Calculated properties

Task: estimate the r²SCAN result for Ge4S2SeTe (R3m).
Answer: lattice constant a 3.914 Å and c-axis length 42.42 Å

Q: What does r²SCAN give for Y3AsTe2 (P-3m1)?
A: The lattice constant a is 4.246 Å and the c-axis length is 10.66 Å.

Task: estimate the r²SCAN result for a tin substitutional on bismuth in Mg4Ag5Bi (P4/mmm) (1-in-4 replacement).
Answer: lattice constant a 3.376 Å, c-axis length 16.83 Å, mean dopant–neighbour distance over the 14 closest atoms 3.262 Å and ΔV/V (per-atom volumes) -0.689 %

Task: estimate the r²SCAN result for Cu3AlTe4 (I-42m).
Answer: lattice constant a 5.907 Å, c-axis length 11.99 Å, crystallographic density D_x 5.777 g/cc, mean nearest-neighbour (NN) spacing 2.559 Å and mean separation ⟨d⟩ between copper and its 4 closest neighbors 2.551 Å